Calculated properties

HgSnBi2 (P4/mmm) / PET-OMat-S (machine-learned potential) / formation energy from the elements: 0.12 eV per atom
ZrV3S8 (No. 166), lattice parameters set to Hf3ZrS8 values / mTASK / magnetic moment per atom: 0.25 Bohr magnetons per atom
LiNaFr2S2 (No. 115) / PET-MAD-S 1.6 (machine-learned potential) (remark: without LO-TO splitting) / maximum zone-center phonon frequency (no LO-TO splitting): 285 cm^-1
Hg4SSe2Te (C2) / revPBE0 (remark: doubtful: it includes the strain energy of another functional's geometry) / configurational energy (P-4m2 ordering taken as zero): 0.592 meV per atom